bare Co(0001), ordered monolayer of the phosphonic acid C4H11O3P (R-PO(OH)2 → RPO3H* + ½ H2, R = butyl), 3.17 molecules per nm², 1 per cell; rev-vdW-DF2 (remark: not checked against measurements; uncertain by about 0.2 μB); change in the ferromagnetic slab's spin moment on coating 0.0 μB per molecule